Calculated properties

[r2SCAN+U, with Nd³⁺ and U = 5 eV] CsNdRu4As4 in P4/mmm, #123, U: 5, valence: 3: highest filled 4f level in r2SCAN+U = -6.3 eV, r2SCAN+U energy of the lowest unoccupied 4f state = 1.0 eV
[r2SCAN+U, with Eu³⁺ and U = 5 eV] Li3EuMoN4 in I222, U: 5, valence: 3: highest filled 4f level in r2SCAN+U = -4.9 eV, r2SCAN+U energy of the lowest unoccupied 4f state = 0.5 eV
[r2SCAN+U, with Eu³⁺ and U = 5 eV] Ba2EuBiO6 in R-3, U: 5, valence: 3: highest filled 4f level in r2SCAN+U = -3.0 eV, r2SCAN+U energy of the lowest unoccupied 4f state = 2.7 eV
[r2SCAN+U, with Eu³⁺ and U = 5 eV] Eu2O2Se in P-3m1, U: 5, valence: 3: highest filled 4f level in r2SCAN+U = -5.6 eV, r2SCAN+U energy of the lowest unoccupied 4f state = 0.2 eV